Simulation summary

| crystal | symmetry | theory | density of states within about 0.4 eV of the Fermi energy [states/eV per atom] | spin polarisation in the vicinity of the Fermi level [%] | arithmetic mean of the Voigt and Reuss shear moduli [GPa] | VRH Young's modulus [GPa] | elastic modulus C11 [GPa] | elastic modulus C12 [GPa] |
|---|---|---|---|---|---|---|---|---|
| Ce2InGe2 | P4/mbm | DFT (PBEsol) | 3.291 | 47.15 | 44.81 | 111.4 | 103.8 | 43.15 |